Simulation summary

compound & space group & system & functional & remark & result \\
\hline
rocksalt ScS & - & +1.6% uniaxial strain along [001] & PET-MAD-S 1.6 (machine-learned potential) & - & E_strain 3.054 meV atom⁻¹; σ (uniaxial, tension positive) 3.381 GPa \\
B2NP & Amm2 & -4.5% uniaxial strain along [100] & GFN1-xTB (tight binding) & - & E_strain 31.57 meV atom⁻¹; σ (uniaxial, tension positive) -21.86 GPa \\
InAl2P2As & I-4m2 & -3% biaxial strain in the (001) plane & GGA-PBEsol & - & E_strain 14.64 meV atom⁻¹; mean in-plane stress σ∥ (positive = tensile) -3.525 GPa \\
antifluorite K2S & - & +2% uniaxial strain along [111] & PET-OMat-S (machine-learned potential) & - & E_strain 0.870 meV atom⁻¹; σ (uniaxial, tension positive) 0.385 GPa \\
B2 LuAu & Pm-3m & -1.5% biaxial strain in the (001) plane & PBE+D3(BJ) & doubtful & E_strain 5.160 meV atom⁻¹ \\
Na3OCl & Pm-3m & +1.5% biaxial strain in the (001) plane, other dimensions held & r²SCAN & - & E_strain 2.267 meV atom⁻¹; mean in-plane stress σ∥ (positive = tensile) 1.257 GPa \\
Ba2N & R-3m & -1.2% biaxial strain in the (0001) plane & MACE-MPA-0 (machine-learned potential) & - & E_strain 2.142 meV atom⁻¹; mean in-plane stress σ∥ (positive = tensile) -0.810 GPa \\
Mg2Si & Fm-3m & +1% biaxial strain in the (110) plane, other dimensions held & r²SCAN & - & E_strain 1.956 meV atom⁻¹; mean in-plane stress σ∥ (positive = tensile) 1.453 GPa \\